First-principles data

Compound	Symmetry	System	Functional	Remark	Result	measured
monoclinic SbScTe3	#11	-	DD-RSH-CAM with spin-orbit coupling	-	calculated difference between the lowest direct and fundamental band gaps (E_dir − Eg) in DD-RSH-CAM 0.33 eV	-
orthorhombic silver thioarsenate	#31	-	HSE06	-	net magnetic moment μ 0.00 μB per atom	-
orthorhombic B4Nb2Ta (1 1 4)	#71	-	PBEsol	-	work function φ 3.94 eV	-
monoclinic Cs2NiTaTe4	#15	-	r²SCAN+rVV10	the magnetic order is undecided	maximum local magnetic moment 0.82 Bohr magnetons; magnetization 0.04 T; energy of the lowest non-ferromagnetic order relative to the ferromagnetic state 0.0 meV per magnetic atom	-
ErNiP	P63/mmc	-	r2SCAN	-	E_f -1.35 eV atom⁻¹	-
monoclinic C2LaLiN4	#11	-	r²SCAN+rVV10	-	net magnetic moment μ 0.00 μB per atom	-
cubic BZO	-	-	G0W0 with spin-orbit coupling	-	calculated band-gap energy 5.12 eV	band gap 5.33 eV (cubic perovskite)
Ti4N3	Pm-3m	-	r2SCAN	-	E_f -1.66 eV atom⁻¹	-
cubic F6Ni2Rb	#227	-	r2SCAN	-	E_f -2.38 eV atom⁻¹	-
tetragonal Co3Ni4	#139	-	r2SCAN	-	net magnetic moment μ 1.19 μB per atom	-
orthorhombic CaMn3O12Sr3Ti	#28	-	HSE06	-	E_f -2.51 eV atom⁻¹	-
tetragonal bismuth oxyselenide (0 0 1)	#139	-	band alignment (HSE06, as a correction to r²SCAN+rVV10)	about 1.2 eV more on a face of like energy	ΔEc relative to CdTe (HSE06, most stable surface) -0.56 eV	-
orthorhombic Mg5Rh6Sb	#71	-	r²SCAN+rVV10	-	bulk modulus 144 GPa	-
trigonal As2Ge2Se5	#164	start: r²SCAN	G0W0 from r²SCAN	-	minimum direct band gap Eg (G0W0 on r2SCAN) 0.63 eV; difference between the direct and fundamental band gaps (G0W0 from r2SCAN) 0.00 eV	-
tetragonal CuMg31O32	#123	-	r2SCAN	-	bulk modulus 162 GPa	-
orthorhombic Ga6PtRu5 (1 0 1)	#71	-	RPBE	-	specific surface energy 1.66 J/m²	-
orthorhombic OZnZr3	#63	-	r2SCAN	-	surface energy of the most stable facet and termination 1.63 J/m²; WF of the most easily formed facet in its most stable termination 3.71 eV	-
La3AsS6	Cmc21	-	r2SCAN	-	ρ 4.12 g/cc; formation energy with respect to competing phases 54 meV/atom; cohesive energy per atom 5.14 eV atom⁻¹	-
tetragonal CuF4Sr	#140	-	r²SCAN+U+rVV10	-	bulk modulus 78 GPa	-
MgPd2Ag	I4/mmm	(100) surface	r2SCAN	-	work function φ 4.35 eV	-
cubic ordered W0.5Mo0.5	#227	V_{W}^{×} defect	r2SCAN	-	E_f(VX) for the most electronegative element X 3.39 eV; M_tot(with vacancy) − M_tot(pristine) 0.00 Bohr magnetons	-
orthorhombic PrS3Sc	#62	-	HSE06	4f levels left out	calculated smallest direct gap 2.87 eV; calculated band gap including spin-orbit coupling 2.85 eV	-
orthorhombic PZn	#61	-	HSE06	-	calculated smallest direct gap 1.81 eV	-
trigonal Co3Ga2Zr	#164	-	r2SCAN	-	ρ 8.52 g/cc; formation energy with respect to competing phases 36 meV/atom; cohesive energy per atom 4.58 eV atom⁻¹; N(EF) 0.28 per eV per atom	-
monoclinic Cd2MnO6Te	#14	-	HSE06	-	calculated smallest direct gap 1.81 eV; ρ 7.00 g/cc; formation energy with respect to competing phases 27 meV/atom	-
cubic ordered Ge0.125Si0.875	#215	-	QSGW with the vertex	-	QP energy gap at the vertex-corrected QSGW level 1.17 eV; minimum direct band gap from QSGW with vertex corrections 1.17 eV	-
monoclinic Ba17Cr12NaS36 (3 1 0)	#5	-	r2SCAN	-	specific surface energy 0.59 J/m²	-
CuCd2GaTe4	I-4	-	derived from HSE06, and from the study of doping limits (r²SCAN, against HSE06's band edges)	-	Fermi energy range ΔEF between the two doping limits 0.81 eV	-
wurtzite-derived zinc silicon nitride	-	-	HSE06	-	calculated smallest direct gap 5.16 eV	-
rhombohedral FeRh4Si2 (11-20)	#166	-	r2SCAN	-	work function φ 4.77 eV	-
rhombohedral AlO6Sc3	#148	-	r²SCAN (on a learned potential's structures, which DFT didn't relax again where its forces were small, with any size correction from that potential's own relaxations)	-	copper interstitial migration energy along the most favorable pathway 1.286 eV	-
monoclinic AgZn4	#11	-	r2SCAN	-	bulk modulus 101 GPa	-